HSE06 on r²SCAN geometries run on low-density amorphous InGaZnO4 (5.53 g/cm³), Ga atom (bonded to 4 O; 3.70 Å from the defect) at interstitial H (charge -1; as H on metal; nearest metals Zn at 1.6 Å, Zn at 1.7 Å, Zn at 2.5 Å, Zn at 2.9 Å and Zn at 3.1 Å) (remark: such values missed their lab check; a learned potential made the glass; usually not the lowest form at this charge; includes a lasting rearrangement of the glass; the sign means little, as η is near 1) finished: NQCC C_Q for Ga-71 = 7.6 MHz
LAK on r²SCAN geometries run on Ga2O3 in the amorphous phase, Ga atom (bonded to 5 O; 2.69 Å from the defect) at an O vacancy (charge +2; the missing O was bonded to 3 Ga; nearest metals Ga at 2.2 Å, Ga at 2.3 Å, Ga at 2.7 Å, Ga at 3.3 Å and Ga at 3.8 Å) (remark: such values missed their lab check; a learned potential made the glass) finished: NQCC C_Q for Ga-71 = -7.7 MHz
r²SCAN with semicore states run on amorphous In-Ga-Zn-O (In:Ga:Zn = 1:3:6), Ga atom (bonded to 5 O at 1.86 to 2.03 Å), defect-free, quenched sample 2 (remark: such values missed their lab check; a learned potential made the glass) finished: NQCC C_Q for Ga-71 = -14.4 MHz
LAK on r²SCAN geometries run on amorphous In-Ga-Zn oxide (In:Ga:Zn = 1:4:1), Ga atom (neighbours O at 1.83, 1.83, 1.85 and 1.91 Å; nearest metal In at 3.00 Å; 2.47 Å from the defect) at interstitial H (charge +1; as a hydroxyl; nearest metals Ga at 2.3 Å, Zn at 2.5 Å, Ga at 2.5 Å, Ga at 2.5 Å and Zn at 2.8 Å) (remark: such values missed their lab check; a learned potential made the glass) finished: NQCC C_Q for Ga-71 = 26.6 MHz, EFG asymmetry parameter η = 0.59
LAK on r²SCAN geometries run on amorphous In-Ga-Zn-O (In:Ga:Zn = 1:3:2), Ga atom (bonded to 5 O at 1.85 to 2.11 Å), defect-free, quenched sample 3 (remark: such values missed their lab check; a learned potential made the glass; the sign means little, as η is near 1) finished: NQCC C_Q for Ga-71 = 14.7 MHz